Compound  Space group  System  Functional  Remark  Result
w-aluminium nitride  -  Hf–Mg complex (Hf_Al–Mg_Al)  HSE  -  transition level ε(0/1+) measured from the VBM 0.23 eV; transition level ε(0/1+) measured down from the CBM 5.37 eV; transition level ε(1−/0) measured from the VBM 5.37 eV; transition level ε(1−/0) measured down from the CBM 0.23 eV
hexagonal lanthanum(III) oxide  P-3m1  Sr–Zr complex (Sr_La–Zr_La)  PBE0  -  binding energy Eb ((Sr_La-Zr_La) (q = 0) formed from Sr_La (q = -1) + Zr_La (q = +1), positive means attraction) 0.22 eV; binding energy Eb ((Sr_La-Zr_La) (q = -2) formed from Sr_La (q = -1) + Zr_La (q = -1), positive means attraction) -0.04 eV
fluorite-type cobalt disilicide  -  dilute Ge impurity  r²SCAN  it replaces Si; with a chemical potential of -0.25 eV for the replaced atom  solution energy referenced to the solute's elemental chemical potential 0.53 eV
baryte (barium sulphate)  -  Sr substituting for Ba (Sr_Ba)  r²SCAN with HSE06 band edges  -  transition level ε(2−/0) measured from the VBM 6.24 eV; transition level ε(2−/0) measured down from the CBM 1.88 eV